Computed values

PBEsol ΔSCF on HSE06 geometries predicts that a Ge atom (bonded to 1 Si at 2.42 Å and 2 Ge at 2.48 to 2.53 Å; 2.0 Å from the defect's centre; 1.8 Å into the Si0.5Ge0.5 from the interface) at a Si vacancy (charge -2; 0.7 Å into the Si0.5Ge0.5 from the interface) in a stack of pseudomorphic Si0.5Ge0.5 on Si(001) (remark: atoms' shifts narrowly missed their lab check; one small model of the interface) has a final-state contribution to the Ge 2p core-level shift relative to the same atom without the defect of -0.10 eV.